Compound & Symmetry & Case & Theory & Aluminum-27 nuclear quadrupole coupling eQV_zz/h [MHz] & Atomic spin population (Voronoi partitioning) [electrons] \\
\hline
wurtzite AlN & P63mc & Hf on Al's site next to Y on Al's site, charge -1, spin 1, about Cs symmetry, nucleus: Al with 4 N at 1.80 to 1.92 Å, 3.27 Å from the atom with the most spin, mean of 2 alike & DD-PBE0 on HSE06 geometries & -5.38 & 0.016 \\
θ-alumina & C2/m, monoclinic & N–vacancy defect pair (N_O–V_Al), charge -3, spin 1/2, on the Al site with 4 O at a mean 1.77 Å and the O site with 3 Al at a mean 1.83 Å, about Cs symmetry, nucleus: Al with 5 O at 1.87 to 2.06 Å and 1 N at 1.92 Å, 1.92 Å from the atom with the most spin, mean of 2 alike & r2SCAN on HSE06 geometries & -6.71 & -0.001 \\